wurtzite AlN (P63mc), Ta on Al's site, net spin 0 μB at charge +2 and 1 μB at charge +1 / HSE06 (remark: such energies were too low in their lab check) / vertical emission energy for radiative electron capture at charge state +2 1.44 eV / vertical excitation energy from the defect level to the CBM, initial charge state +1 3.10 eV / vertical photoluminescence energy for hole capture at charge +1 2.49 eV / vertical valence-band-to-defect transition energy, initial charge +2 4.15 eV
HfZrO4 (Pc), Ta on Hf's site next to interstitial H, net spin 0 μB at charge 0 and 1 μB at charge -1, in a metastable form at charge -1 / HISS (remark: the host also self-traps holes; such values missed their lab check) / vertical photoluminescence energy for hole capture at charge -1 4.38 eV / vertical valence-band-to-defect transition energy, initial charge 0 6.32 eV
monoclinic hafnium(IV) oxide, V(O)–N(O) pair, on the O site with 4 Hf neighbours at a mean 2.20 Å and the O site with 3 Hf neighbours at a mean 2.08 Å, net spin 1 μB at charge 0 and 0 μB at charge -1, in a metastable form at charge -1 / HSE06 (remark: such energies were too low in their lab check) / vertical emission energy for radiative electron capture at charge state 0 0.24 eV / vertical excitation energy from the defect level to the CBM, initial charge state -1 2.24 eV
rutile (titanium(IV) oxide), Rh(Ti), net spin 3 μB at charge +2 and 2 μB at charge +1 / r2SCAN (remark: depends on the cell's size; such energies were too low in their lab check) / vertical emission energy for radiative electron capture at charge state +2 1.52 eV
zinc-blende GaAs (F-43m), S on As's site next to a vacancy of As, net spin 1 μB at charge +1 and 0 μB at charge 0 / HSE06 (remark: one charge is never the lowest (negative U); such energies were too low in their lab check) / vertical emission energy for radiative electron capture at charge state +1 0.64 eV / vertical valence-band-to-defect transition energy, initial charge +1 0.71 eV